First-principles data

1. MgCuAs [#156], neutral As-site vacancy (next to 6 Cu and 1 Mg), 54-atom cell, chemical potentials of the pure elements: r2SCAN meta-GGA energy of formation 2.16 eV
2. MoCr [#221], (1 1 0)-oriented surface, 12.7 Å thin film: DFT (PBEsol) surface formation energy 3.21 J/m2
3. Ba2HgO2Br2 [C2/m], (010) surface, 4.2 Å film: HSE06 hybrid DFT ⟨d_NN⟩ 2.465 angstrom, film thickness t from the outermost nuclear positions 2.488 angstrom, shortest nearest-neighbor distance 1.968 angstrom
4. Ag4Al3 [#71], (1 0 0)-oriented surface, 6.1 Å thin film: HSE03 theoretical band gap 0.00 eV
5. Rb2NbBr2I4 [#12]: HSE06 hybrid DFT average DOS within approximately ±0.4 eV of the Fermi level 0.323 states/eV per atom
6. Rh7Pd [#225], Cd incorporated on the Pd sublattice, 1 of 4 replaced: OFR2 average DOS within approximately ±0.4 eV of the Fermi level 1.507 states/eV per atom
7. MnFe6Ga6 [#71], neutral Mn antisite on the Ga site (6-fold site), 26-atom cell, chemical potentials of the pure elements: HSE06 hybrid DFT (remark: doubtful: it includes the strain energy of another functional's geometry) energy of formation 1.27 eV
8. IrNi2 [#139], Pt incorporated on the Ir sublattice, doped with 11.1% platinum: optB86b-vdW average DOS within approximately ±0.4 eV of the Fermi level 1.700 states/eV per atom
9. TiOCl [Pmmn], sheet, 1 layer: rev-vdW-DF2 energy of cleavage 0.23 J/m2
10. Sc4Zn [#139], (1 0 1)-oriented surface, 12.7 Å thin film: HSE06 hybrid DFT (remark: doubtful: it includes the strain energy of another functional's geometry) surface formation energy 1.46 J/m2
11. β-W-type Nb3In, Au incorporated on the In sublattice, doped with 12.5% gold: HSEsol average DOS within approximately ±0.4 eV of the Fermi level 0.943 states/eV per atom
12. Y2Pt4InAl [#164], (10-10)-oriented surface, 3.8 Å thin film: r2SCAN meta-GGA (remark: doubtful) average DOS within approximately ±0.2 eV of the Fermi level 0.584 states/eV per atom
13. CaSn2S4 [#40]: HSE06 hybrid DFT theoretical largest gap near E_F 2.262 eV, theoretical HOMO-LUMO energy gap ΔE_HL 2.262 eV
14. Ti2ZrMoSe3S5 [Cm]: MS1 net magnetic moment μ 0.17 μB per atom
15. Sc2Pt11AuIn2 [I4/mmm]: r2SCAN meta-GGA crystallographic density D_x 17.10 g/cm3, ⟨d_NN⟩ 2.822 angstrom, lattice parameter a 5.695 angstrom, lattice parameter c 15.95 angstrom, mean bond length at the Pt site for 12-fold coordination 2.838 angstrom, mean bond length at the Au site for 12-fold coordination 2.832 angstrom
16. ScTi2Ir9 [P4/mmm]: HSE06 hybrid DFT E_f -0.80 eV/atom